Simulation summary

transition-state theory on HSE06-D3(BJ)//r2SCAN+rVV10 (no better than guessing on published processes) predicts that the initial uptake of (tert-butyl)phosphine with no inhibitor on Ge(100)-(2×1), with one H on each dimer atom versus amorphous SiO2 with 4.1 OH per nm² (precursor at 10 Pa) (remark: r2SCAN+rVV10 missed its lab check on sticking probabilities; first steps on ideal surfaces, not a film's selectivity; one patch of a glass that a learned potential made; the limits are for a further step that takes 1 s or no time; the slab has a lower form; this approach missed its lab check on selectivity; uptake on SiO2 may be too low) has a lower bound on log10 of the ratio of the uptake rate on H-terminated Ge to that on SiO2 at 400 °C of 3.8, a lower bound on log10 of the ratio of the uptake rate on H-terminated Ge to that on SiO2 at 500 °C of 2.5, a lower bound on log10 of the ratio of the uptake rate on H-terminated Ge to that on SiO2 at 600 °C of 2.4, an upper bound on log₁₀[r_uptake(H-terminated Ge)/r_uptake(SiO2)] at T = 400 °C of 10.9, an upper bound on log₁₀[r_uptake(H-terminated Ge)/r_uptake(SiO2)] at T = 500 °C of 9.6 and an upper bound on log₁₀[r_uptake(H-terminated Ge)/r_uptake(SiO2)] at T = 600 °C of 8.7.